Compound; Symmetry; Case; expt.; Theory; Remark; Result
GeSi11; P-4m2; -; -; GFN1-xTB (tight binding); without LO-TO splitting; highest Γ-point phonon frequency 440 cm^-1
InGaB2P4; Amm2, #38; -; -; PBEsol; -; "transverse wave speed cT in a polycrystalline solid 3.977 km s⁻¹; elastic-constant Debye temperature TD 515.7 K"
A15 vanadium-gallium; -; +3% biaxial strain in the (001) plane; -; HSE06; -; "near-Fermi-level density of states (DOS, window half-width ≈ 0.2 eV) 0.873 states/eV per atom; total energy per atom referenced to zero strain 0.580 meV/atom; average in-plane stress (tensile positive) 4.174 GPa"
Na2CaCl4; C2/m, #12; -; -; HSE06; -; lowest zone-center optical phonon frequency (negative if imaginary) 54.41 cm^-1
Rb2SO2F4; I4/mmm; -; -; r2SCAN+D3(BJ); doubtful; hole effective mass (harmonic mean over directions) 8.252 m_e
CsAsN2; Fd-3m, #227; -; -; r2SCAN; -; formation energy from the elements 0.2 eV atom⁻¹
NaSnP; R3m, #160; -; -; r2SCAN; -; formation energy from the elements -0.4 eV atom⁻¹
VTiS3Se; P3m1, #156; -; -; rVV10; without LO-TO splitting; highest Γ-point phonon frequency 379 cm^-1
Pb2ZnS3; Cmcm, #63; -; -; HSE06; -; theoretical direct gap Eg,dir 1.701 eV
Ag2CdGeTe4; I-42m, #121; -; -; PBEsol; -; formation energy from the elements -0.1 eV atom⁻¹
chalcopyrite-type zinc tin antimonide; -; +2.4% biaxial strain in the (001) plane; unstrained ZnSnSb2 (chalcopyrite, I-42d): a = 6.273, c = 12.546 Å (298 K), density 5.752 g/cm³ (X-ray); r2SCAN; -; "unit-cell edge length a 6.463 Å; unit-cell parameter c 12.38 Å; density ρ 5.493 g cm⁻³; average nearest-neighbor distance 2.717 Å; minimum first-shell coordination distance d_min of Sn 2.853 Å; maximum distance from Sn to its first-shell neighbors 2.853 Å"
Ca2Ga2Al2Se3S5; P1, #1; -; -; PET-OMat-S (machine-learned potential); -; bulk modulus B 48 GPa
Cu3Ni3Sn2; Fmmm, #69; -3% biaxial strain in the (100) plane; -; HSE06; -; theoretical energy band gap 0.0 eV
LaTi3; Cmmm, #65; -; -; HSE06; doubtful: it relaxed to a cell whose proportions differ from the given one's by over 8%; formation energy from the elements 0.5 eV atom⁻¹
HgZn2S2Se; Imm2; -; -; DSH; -; theoretical energy band gap 1.9 eV
ScPtPdIn; F-43m, #216; -2.4% biaxial strain in the (111) plane; -; PBEsol; -; lowest zone-center optical phonon frequency (negative if imaginary) 78.98 cm^-1